Computed values

[DFT (r2SCAN)] LiNiC2O6 (R-3): density of states within about 0.2 eV of the Fermi level = 0.318 states/eV per atom, spin polarisation near the Fermi level = 100 %
[hybrid DFT (HSE06)] Be3ZnSTe3 (R3m): theoretical band gap = 2.55 eV
[PET-OMAD-S (machine-learned potential)] Mg2Sc2Pd3Pt9 (#42): bulk modulus = 198 GPa
[DFT-LDA] Cd4STe3 (#215): volume = 30.2 Å³/atom
[SevenNet-l3i5 (machine-learned potential)] SrCrO2 (P4/mmm), -1% biaxial strain in the (100) plane: volume = 14.2 Å³/atom
[DFT (PBEsol)] CeRuSbO (#129): density = 8.691 g/cm³, mean distance to the nearest neighbour = 2.459 Å, lattice constant a = 4.185 Å, lattice constant c = 8.270 Å, mean distance from the Sb site to its 4 nearest neighbours = 2.553 Å
[DFT (r2SCAN)] NaBaAgHfS4 (#112): volume = 25.8 Å³/atom
[PET-OMAD-S (machine-learned potential)] Pd8Sn2Bi (C2/m), -1.6% uniaxial strain along [100]: energy relative to the unstrained cell = 1.119 meV/atom, uniaxial stress, positive in tension = -1.334 GPa
[HSE06+D3(BJ)] C6H12AgN2O8 (#2), +1.2% equibiaxial strain in (001): theoretical band gap = 0.00 eV
[HSE06+BSE] ZnB4O7 (#63): binding energy of the lowest direct exciton = 1.118 eV, refractive index at 589 nm with excitons = 1.817
[rSCAN] Hf4GaGeSi2 (P-6m2) (remark: doubtful: it includes the strain energy of another functional's geometry): formation energy = -0.51 eV/atom
[DFT (r2SCAN)] PdCr2Te4 (#12), constrained to the PdTi2Te4 lattice: magnetic moment = 0.86 μB/atom